{"formula": "Pm-3m SrHg(110) on Ia-3 In2O3(110)", "xc": "r2SCAN+rVV10 with HSE06 band edges", "remark": "this method failed a lab check: a barrier's change between two metals on one substrate", "n-type Schottky barrier height [eV]": -0.38, "p-type Schottky barrier height [eV]": 2.98}
{"formula": "Au (100)/single-layer BiOBr", "xc": "r2SCAN+rVV10", "work of separation without relaxation [J/m2]": 0.415, "interface distance d [Å]": 2.983, "contact work function [eV]": 5.139, "vacuum level shift on adding the 2D layer [eV]": -0.521}
{"formula": "Cu on ZnS(110)", "xc": "r²SCAN", "areal energy density of the interface [J/m2]": 1.20}
{"formula": "ScRh₃ contact to 4H-SiC (0001̄)", "xc": "r²SCAN", "areal energy density of the interface [J/m2]": 0.60}